Simulation summary

HSE06 predicts that bismuth incorporated on the sulfur sublattice (Bi_S) in cubic ordered ZnSe0.25S0.75 [#215] (atomically ordered alloy) (remark: this charge state isn't settled) has a distance from the Bi atom to its nearest neighbour, S (charge +5) of 2.60 Å, a displacement of the Bi atom from the lattice site (charge +5) of 1.79 Å, a distance from the Bi atom to its nearest neighbour, Zn (charge +2) of 2.77 Å, a displacement of the Bi atom from the lattice site (charge +2) of 0.36 Å, a distance from the Bi atom to its nearest neighbour, Zn (charge +1) of 2.73 Å and a displacement of the Bi atom from the lattice site (charge +1) of 0.01 Å.